When the gas-phase reaction PH2Ph → PH + C6H6 is calculated with transition-state theory on CCSD(T)//PBE0-D3(BJ) (remark: not checked against measurements; a structure keeps a stray imaginary mode; a large T1 diagnostic; the products need a change of spin), the decadic logarithm of k∞ in s⁻¹ at a temperature of 200 °C is -14.3, the decadic logarithm of k∞ in s⁻¹ at a temperature of 300 °C is -9.4 and the decadic logarithm of k∞ in s⁻¹ at a temperature of 400 °C is -6.0. We ran PBE0-D3(BJ)/SMD//B3LYP-D4 on the reaction of HF with Sc(OH)<sub>2</sub>(H<sub>2</sub>O)–NHSc(OH)<sub>2</sub>(H<sub>2</sub>O) (model compound for ScN) that cleaves the Sc–N linkage in aqueous solution (3 additional explicit H₂O, etchant at 1 mol L⁻¹, path starting with binding of the new group at the metal center) (remark: this method missed its lab check; the metal has fewer neighbors than in many solids, so may react far more easily than its film; the metal may hold too few waters; ωB97M-V's barriers on metals are below measured ones; forms with a further bridge, which can be much lower, were left out) and found that its ΔG‡ at 25 °C (maximum rise in G from the reactants or any prior minimum) is 52.6 kJ/mol and its log10 k (Eyring, per bond, k in s⁻¹, 25 °C, 1 M etchant) is 3.6. When an O atom (bonded to 2 In and 1 Ga; 3.31 Å from the defect) at an O vacancy holding one H (charge -1; as H on metal; the missing O was bonded to 2 In and 1 Zn; nearest metals In at 1.9 Å, Zn at 2.2 Å, In at 2.2 Å, Ga at 3.3 Å and Ga at 3.6 Å) in am-InGaZnO<sub>4</sub> is calculated with DFT (r2SCAN) (remark: not checked against measurements; a learned potential made the glass; it may ionize in a larger cell; metals trap two of the electrons, and in HSE06 such forms are almost never as stable as charge +1; includes a lasting rearrangement of the glass; without the cell's charged background, about 0.2 eV higher per unit of positive charge; with the core hole its sign may differ), the initial-state ΔBE(O 1s) vs. the O mean in the defect-free film is -0.42 eV and the initial-state O 1s core-level binding energy shift relative to the same atom in the defect-free structure is 0.07 eV. We ran rev-vdW-DF2 on r2SCAN+rVV10 geometries on single Cu atom on unsupported 1H-phase MoSe<sub>2</sub> monolayer with one Mo atom removed (remark: not checked against measurements; leaving the opening costs more) and found that its penetration barrier through the sheet from the landing site is 0.07 eV and its permeation barrier across the sheet, referenced to the lowest-energy site is 0.08 eV. We ran r2SCAN+rVV10//rev-vdW-DF2 on the reaction Rh(EtCp)* + O* → Rh* + cyclo[C(CH2CH3)(O)CHCHCHCH]* on Rh(211) (remark: this method puts whole depositions too far uphill; the slab's lower magnetic state isn't used) and found that its Δ<sub>r</sub>E for separately adsorbed species is 1.14 eV. We ran DFT (r2SCAN) on Ga<sub>i</sub> diffusion in Hf1 O4 Zr1 (#7) (an ordered alloy, path: the lowest for long-range travel along one line, charge +3) (remark: a rival form or path lies close; not checked against measurements) and found that its migration volume (positive if pressure raises the barrier) is -2.5 Å³, its biaxial strain sensitivity of the activation energy for migration, (001) plane, tension positive is 70 meV/% and its strain derivative of the migration barrier for uniaxial stress along [100] (tensile strain positive) is 22 meV/%. We ran r2SCAN-D4//ωB97X-D3(BJ) on gas-phase negative ion formation via e⁻ + GeH(CF<sub>3</sub>) → Ge(CF<sub>3</sub>)⁻ + H (remark: not checked against measurements) and found that its minimum energy thermochemically required for the reaction at 0 K is 0.94 eV. When an As interstitial defect in Si (charge 0, spin 1/2, about Cs symmetry, nucleus: Si with 1 As at 2.27 Å and 3 Si at 2.31 to 2.36 Å, 2.27 Å from the atom with the most spin) is calculated with hybrid DFT (HSE06), the Voronoi spin population of the atom is 0.013 electrons, the PAW-sphere s spin population of the atom is -0.002 electrons, the N<sub>p</sub>↑ − N<sub>p</sub>↓ in the atom's PAW sphere is -0.007 electrons and the d-orbital spin population in the atom's PAW sphere is 0.006 electrons. We ran DFT (r2SCAN) on an O atom (bonded to 2 In, 1 Ga and 1 Zn at 1.90 to 2.35 Å) in amorphous In-Ga-Zn-O (In:Ga:Zn = 3:1:1) (pristine, quenched model 2) (remark: such values missed their lab check; a learned potential made the glass) and found that its ¹⁷O quadrupolar coupling constant C_Q is 2.56 MHz and its quadrupolar asymmetry is 0.87. When the etch step *ReCl3 + *Cl → ReCl4(g) (the Re is an adatom, and takes Cl from the terrace) on Re(0001) with 1.0 Cl per nm² on its terrace (1.05 nm² cell) is calculated with RPBE//r2SCAN+rVV10 (remark: not checked against measurements), the energy change of the surface reaction up to the adsorbed products, without desorption is 0.68 eV. We ran CCSD(T)//ωB97X-D3(BJ) on gas-phase negative ion formation via e⁻ + NiHCl → NiCl⁻ + H (remark: not checked against measurements; a ground state's spin is unsure) and found that its minimum energy thermochemically required for the reaction at 0 K is 1.07 eV. When one NH3 molecule in amorphous fluorinated silicon oxide (SiOF) with 7 at.% fluorine (simulation cell Si<sub>36</sub>F<sub>8</sub>O<sub>68</sub>) (at the limiting aperture of a single model cell, centered 2.37 Å from the closest atom of the undeformed glass, with a nearest contact of 1.89 Å from diffusant H to network F) is calculated with PBE0-D3(BJ) on r2SCAN+rVV10 geometries (remark: not checked against measurements; the glass is a bond-switching model), the E<sub>TS</sub> − E<sub>gas</sub> for permeation (TS: highest point of the easiest path through the glass, gas: free-gas reference state) is 0.01 eV and the migration barrier from the lowest-energy site to the highest saddle point on the most favorable path through the glass is 0.65 eV. When an unsaturated bond on a Ga atom bonded to three N atoms, close to the interface of Si<sub>3</sub>N<sub>4</sub> on the polar faces of Al<sub>0.25</sub>Ga<sub>0.75</sub>N (0.6 Å into the Al0.25Ga0.75N from interface 1, the metal face, (0001), of Al0.25Ga0.75N against Si3N4, total charge 0, reaction: among the atoms of Ga• + HF, a step that breaks Al-H and N-H and forms H-H) is calculated with LC-ωPBE (remark: one path at one site in one model; a carrier stays in the bands, so the reacting atoms have another charge; not checked against measurements), the energy of reaction (final minus initial state) is 0.91 eV. When a C atom (in CH3O2S; bonded to 3 H and S) of reacted MeSO3H (split into CH3O2S (on Ti) and OH (on Ti)) on bare TiN(100) (coverage 0.86 per nm²) is calculated with r2SCAN ΔSCF on r2SCAN+rVV10 geometries (remark: its lab check passed, but had no case like this; other products may be lower; the hole is probably overscreened in this small cell), the BE(C 1s) relative to the Fermi edge with single-line experimental calibration is 286.10 eV. We ran r2SCAN (VASP) on Si-site Sn at the (111) ISF in C1 Si1 (#216) (in the q = 0 charge state) (remark: not checked against measurements) and found that its ΔE<sub>seg</sub> (site adjacent to the fault plane, nearest position, negative = segregation favored) is -0.050 eV. When an O atom (bonded to 4 Zn; 3.02 Å from the defect) at an O vacancy holding one H (charge -1; as H on metal; the missing O was bonded to 4 Zn; nearest metals Zn at 1.3 Å, Zn at 1.7 Å, Zn at 1.7 Å, Zn at 2.8 Å and In at 3.3 Å) in amorphous indium-zinc oxide (1:3 In:Zn) is calculated with HSE06 on r2SCAN geometries (remark: such values missed their lab check; a learned potential made the glass; it may ionize in a larger cell; metals trap two of the electrons, and in HSE06 such forms are almost never as stable as charge +1; includes a lasting rearrangement of the glass), the ¹⁷O quadrupolar coupling constant C_Q is 2.83 MHz. We ran r2SCAN+rVV10 on cerium-doped ZrO<sub>2</sub> in the polar Pca2_1 phase, Ce on 6.25% of cation sites (no applied stress, random alloy modelled by one Zr<sub>30</sub>Ce<sub>2</sub>O<sub>64</sub> SQS, single-domain, axis convention: 1 the longest axis, 3 parallel to P on the fluorite-referenced branch) (remark: not checked against measurements) and found that its piezoelectric strain constant d<sub>33</sub> is -3.1 pm/V, its piezoelectric strain constant d<sub>31</sub> is -2.3 pm/V, its piezoelectric strain constant d<sub>32</sub> is -3.2 pm/V, its piezoelectric strain constant d<sub>15</sub> is -2.6 pm/V, its piezoelectric strain constant d<sub>24</sub> is 8.6 pm/V and its d33,f piezo coefficient of a clamped thin film (c-axis direction) is -4.87 pm/V. We ran scalar-relativistic MP2 on an isolated system of one neutral sulfur atom and one neutral niobium atom (lowest-lying state found, unrestricted orbitals) (remark: unlike r2SCAN's) and found that its N↑ − N↓ at 1.2 Å separation is 3. When the reaction CH2CC* → CHCC* + H* on Si-terminated NbSi2(10-12) is calculated with harmonic transition-state theory on optB88-vdW//rev-vdW-DF2 (remark: the same calculation in rev-vdW-DF2 missed its lab check on barriers), the log10(k<sub>1</sub>/s⁻¹), forward step, T = 200 °C is 5.0, the log10(k<sub>1</sub>/s⁻¹), forward step, T = 300 °C is 6.4 and the log10(k<sub>1</sub>/s⁻¹), forward step, T = 400 °C is 7.4. We ran LAK ΔSCF on r2SCAN geometries on a Ga atom (with a share of the trapped electrons; neighbours O at 1.84, 1.88 and 1.91 Å; nearest metal In at 2.86 Å; 1.61 Å from the defect) at an O vacancy holding one H (charge -1; as H on metal; the missing O was bonded to 3 In; nearest metals Ga at 1.6 Å, In at 2.1 Å, In at 2.1 Å, In at 2.2 Å and In at 3.9 Å) in amorphous In-Ga-Zn oxide (In:Ga:Zn = 10:1:1) (remark: not checked against measurements; a learned potential made the glass; it may ionize in a larger cell; metals trap two of the electrons, and in HSE06 such forms are almost never as stable as charge +1; without the cell's charged background, about 0.2 eV higher per unit of positive charge) and found that its Ga 2p core-level binding energy shift relative to the Ga average in the defect-free film is -0.40 eV. We ran DFT (PBEsol) on P21/c-phase ZrO<sub>2</sub> with 12.5% of the cation sites taken by Ta and 6.25% of the anion sites taken by N (cell and ions relaxed to zero stress, single Zr<sub>28</sub>Ta<sub>4</sub>O<sub>60</sub>N<sub>4</sub> SQS cell) and found that its direction-averaged clamped-strain static permittivity is 21.9, its minimum principal static dielectric constant (clamped, constant strain) is 17.7, its intermediate principal static dielectric constant (strain-clamped) is 23.7 and its maximum principal static dielectric constant, strain-clamped is 24.3. When a Ga atom (bonded to 4 O at 1.83 to 1.90 Å) (the lower in coupling of 2 such) in am-Ga<sub>2</sub>O<sub>3</sub> (pristine, quenched model 1) is calculated with DFT (r2SCAN) (remark: such values missed their lab check; a learned potential made the glass), the ⁷¹Ga quadrupole coupling constant (C_Q) is -25.5 MHz and the quadrupolar asymmetry is 0.32. When a Zn atom (bonded to 5 O; to 4 O without the defect; 2.52 Å from the defect) at interstitial H (charge +1; as a hydroxyl; nearest metals Ga at 2.4 Å, Zn at 2.5 Å, Zn at 2.5 Å, Zn at 2.6 Å and Zn at 2.8 Å) in amorphous Ga-Zn oxide (Ga:Zn = 1:2) is calculated with DFT (r2SCAN) (remark: not checked against measurements; a learned potential made the glass; includes a lasting rearrangement of the glass; without the cell's charged background, about 0.2 eV higher per unit of positive charge; with the core hole its sign may differ), the initial-state ΔBE(Zn 1s) vs. the Zn mean in the defect-free film is 0.16 eV and the initial-state Zn 1s core-level binding energy shift relative to the same atom in the defect-free structure is 0.19 eV. When a stack of Al2O3 on 4H-SiC(0001) (interface 1, the Si face, (0001), of 4H-SiC against Al2O3) is calculated with hybrid DFT (HSE06) (remark: one small model of the interface; this method missed its lab check), the valence band offset (VBM of 4H-SiC less that of amorphous Al2O3) is 1.62 eV and the conduction band offset (CBM of amorphous Al2O3 less that of 4H-SiC) is 0.69 eV. We ran DFT (r2SCAN) on Sb-doped SiGe (F-43m, 7.3×10²⁰ cm⁻³, 3.12% of Si sites substituted) (ordered-alloy model without spin-orbit coupling, periodic arrangement of neutral dopant atoms, undoped bulk r2SCAN cell dimensions) (remark: not checked against measurements) and found that its calculated undoped host band gap is 0.774 eV. We ran DFT (r2SCAN) on Au on Si's site in β-Si3N4 (P63/m) (net spin 1 μB at charge -2 and 0 μB at charge -3) and found that its mass-weighted displacement ΔQ between charge states -2 and -3 is 5.51 amu^½ Å and its ΔR<sub>max</sub> between charge states -2 and -3 is 0.39 Å. When 3-hexyne adsorbed on Ru(0001), with a full layer of H in fcc hollows (coverage 0.99 per nm², reacted: C6H11 (with H from the surface, on H and Ru)) is calculated with r2SCAN+rVV10 (remark: not checked against measurements; other products may be lower), the reactive adsorption energy from the gas (negative if exothermic) is -1.51 eV. When a vacant La site in Al2 La1 (#227) is calculated with RPBE + dilute-defect thermodynamics (remark: the same calculation in r2SCAN missed its lab check on diffusion in compounds), the effective formation energy at 300 °C in the stoichiometric crystal is 1.25 eV, the effective defect formation energy E<sub>f</sub>,eff from the local Arrhenius slope of concentration at 300 °C, off-stoichiometric with 0.2 at.% excess Al is 0.22 eV and the effective defect formation energy E<sub>f</sub>,eff from the local Arrhenius slope of concentration at 300 °C, off-stoichiometric with 0.2 at.% excess La is 2.42 eV. We ran ωB97M-V//ωB97X-D3(BJ) on gaseous CF3COOH (name: trifluoroacetic acid) and found that its weight of O-centered 2p orbitals in the vertical-ionization hole orbital is 81 %, its weight of F-centered 2p orbitals in the vertical-ionization hole orbital is 8 %, its weight of C-centered 2p orbitals in the vertical-ionization hole orbital is 6 % and its root-mean-square radius of the orbital emptied on vertical ionisation is 1.4 Å. When the gas-phase reaction SiH2(NMe2)2 + HF → SiH2F(NMe2) + HNMe2 is calculated with r2SCAN-D4//PBE0-D3(BJ) (remark: not checked against measurements), the heat of reaction at 298 K (ΔH, negative if exothermic) is -87.3 kJ/mol. When the unimolecular decomposition GeH<sub>2</sub>Cl⁻ → H⁻ + GeHCl in vacuum is calculated with ωB97M-V//ωB97X-D3(BJ) (remark: not checked against measurements), the E<sub>diss</sub> at 0 K is 3.41 eV. We ran transition-state theory on HSE06-D3(BJ)//r2SCAN+rVV10 on the reaction O-H* + WCl5 → O-WCl4* + HCl at a full inhibitor layer of aniline (bound by aniline + OH* → C6H6N* + H2O; 4.5 per nm²) on OH-terminated amorphous Al<sub>2</sub>O<sub>3</sub> (7.2 OH nm⁻²) (lateral cell area 1.11 nm², under 10 Pa of gas) (remark: not checked against measurements; from a constrained structure, not a true saddle; its electronic state is in doubt; one patch of a glass that a learned potential made; the slab has a lower form; with estimated vibrations) and found that its log10(k/s⁻¹) from the adsorbed state at 400 °C is -10.1.